Calculated properties

transition-state theory on optB88-vdW//r2SCAN+rVV10 (no better than guessing on published processes) predicts that the initial uptake of Mo(C6H6)2 after the inhibitor (dimethylamino)trimethylsilane (100 Pa; a full layer wherever it stays) on pristine W(110) compared with an amorphous Si3N4 surface carrying 4.3 NH2 and 4.3 NH groups per nm² (P_prec = 10 Pa) (remark: r2SCAN+rVV10 missed its lab check on sticking probabilities; first steps on ideal surfaces, not a film's selectivity; one patch of a glass that a learned potential made; the limits are for a further step that takes 1 s or no time; the slab has a lower form; this approach missed its lab check on selectivity; uptake on Si3N4 may be too low; uptake on W(110) is rough) has a lower limit of log10 of the uptake rate on W(110) over that on Si3N4 (150 °C) of -1.3, a lower limit of log10 of the uptake rate on W(110) over that on Si3N4 (250 °C) of -0.9, a lower limit of log10 of the uptake rate on W(110) over that on Si3N4 (350 °C) of -0.7, a upper limit of log10 of the uptake rate on W(110) over that on Si3N4 (150 °C) of 1.3, a upper limit of log10 of the uptake rate on W(110) over that on Si3N4 (250 °C) of 1.0 and a upper limit of log10 of the uptake rate on W(110) over that on Si3N4 (350 °C) of 0.8.